Computed values

S7 Se4 Sn2 Te1 W4 (P1), middle pair; HSE (remark: doubtful: it includes the strain energy of another functional's geometry); interaction energy of the pair (negative for attraction): 0.234 eV
Pt4 Sc7 Zn2 Zr1 (Cm), middle pair; HISS (remark: doubtful: it includes the strain energy of another functional's geometry); interaction energy of the pair (negative for attraction): -0.230 eV
Hf1 O8 Pb5 (P-4b2), far pair; PET-OMat-S (machine-learned potential); interaction energy of the pair (negative for attraction): -0.030 eV
Al7 Ge1 Ti8 (Immm), close pair; HISS (remark: doubtful: it includes the strain energy of another functional's geometry); interaction energy of the pair (negative for attraction): 0.080 eV